Simulation summary

Task: estimate the GLLB-SC result for CsKPbF6 (P3m1, no. 156).
Answer: computed smallest direct gap 6.567 eV

Task: estimate the M05-2X result for BaB2SiS6 (P1, no. 1).
Answer: computed smallest direct gap 6.285 eV

Task: estimate the HSE12s result for CaCuAs (P63/mmc, no. 194) (remark: doubtful).
Answer: computed smallest direct gap 1.391 eV

Task: estimate the WC result for Ti3Pt3Ge2Sn (I-4m2, no. 119).
Answer: computed smallest direct gap 1.010 eV

Q: What does PBEsol give for BeZn4Se2Te3 (Cm) (at 3 GPa)?
A: The computed smallest direct gap is 1.329 eV.

Q: What does HSE06 give for K2InTlI6 (R3, no. 146)?
A: The computed smallest direct gap is 2.401 eV.

Task: estimate the r²SCAN result for ordered Cd0.25Zn0.75S0.75Se0.25 (R3m, no. 160).
Answer: computed smallest direct gap 1.761 eV

Q: What does r²SCAN+D3(BJ) give for chalcopyrite ZnSnN2 (I-42d, no. 122) (-0.5% biaxial strain parallel to (001))?
A: The computed smallest direct gap is 0.408 eV.

Task: estimate the HSE06 result for Cd5ZnS4Se2 (P3m1, no. 156).
Answer: computed smallest direct gap 1.679 eV

Q: What does PBEsol give for MgSn2S3 (Immm, no. 71) (fixed MgPb2S3 cell) (remark: doubtful: the gap is so narrow that the bands may be crossed or inverted)?
A: The computed smallest direct gap is 0.676 eV.

Q: What does HSE06 give for ordered AlAs0.2Sb0.8 (R3m, no. 160)?
A: The computed smallest direct gap is 1.061 eV.

Q: What does HSE03 give for Ga2S2Te (I41md, no. 109) (-1.5% uniaxial strain parallel to [100])?
A: The computed smallest direct gap is 2.881 eV.

Task: estimate the HISS+SOC result for Cd4BeTe5 (R3m, no. 160) (+2% axial strain along [0001] at fixed cross-section).
Answer: computed smallest direct gap 1.600 eV

Task: estimate the rVV10 result for ordered AlTeBr0.25Cl0.25I0.5 (P1, no. 1).
Answer: computed smallest direct gap 1.790 eV

Q: What does evGW0@PBEsol give for Li2AlH5 (P4/mmm, no. 123)?
A: The computed smallest direct gap is 4.358 eV.

Q: What does HISS give for CsClF6 (R-3m, no. 166) (-2% uniaxial strain parallel to [11-20])?
A: The computed smallest direct gap is 5.261 eV, the energy relative to the unstrained cell is 0.277 meV/atom and the uniaxial stress, positive in tension is -0.204 GPa.

Task: estimate the HSE06 result for wurtzite AlN (P63mc) (+2.25% shear strain between [0001] and [11-20]).
Answer: computed smallest direct gap 5.590 eV
Experiment gives unstrained AlN (wurtzite, P63mc) a band gap of 6.2 eV (300 K, direct).

Task: estimate the r²SCAN+rVV10+SOC result for ordered BeZn0.5Cd0.5Se2 (I-4, no. 82).
Answer: computed smallest direct gap 2.623 eV

Q: What does r²SCAN+D4 give for CdTe (R3m)?
A: The computed smallest direct gap is 1.186 eV.
In experiments on CdTe (F-43m), the band gap is 1.5 eV (bulk).

Task: estimate the GW (G0W0@HSE06) result for TlHfS2Cl (P21/m, no. 11) (+1.5% uniaxial strain parallel to [010]).
Answer: computed smallest direct gap 2.743 eV

Q: What does M06-SX give for InB3N4 (P-43m, no. 215) (pressurized to 3 GPa)?
A: The computed smallest direct gap is 5.040 eV.

Q: What does LDA (VWN) give for CsLaIn2I6 (R3, no. 146) (+0.8% biaxial strain parallel to (0001))?
A: The computed smallest direct gap is 2.104 eV.

Task: estimate the HSE06 result for Cu2CdSnSSe3 (Cm, no. 8) (+1% uniaxial strain parallel to [010]).
Answer: computed smallest direct gap 0.797 eV, energy relative to the unstrained cell 0.510 meV/atom and uniaxial stress, positive in tension 0.693 GPa

Q: What does GW (G0W0@HSE06) give for alpha-SnS (Pnma) (+1% biaxial strain in the (100) plane) (remark: doubtful: the result may owe much to the strain of another method's geometry)?
A: The computed smallest direct gap is 1.866 eV.
In experiments on unstrained SnS (orthorhombic, Pnma), the smallest direct gap is 1.3 eV (bulk).